Simulation summary

compound & space group & method & remark & alloy formation enthalpy from the Im$\bar{3}$m parent compounds V$_3$W$_5$ and V$_3$Cr$_5$ [meV/atom] \\
\hline
cubic WCr$_4$V$_3$ & No. 229 & mBEEF & doubtful: it includes the strain energy of another functional's geometry & -7.407 \\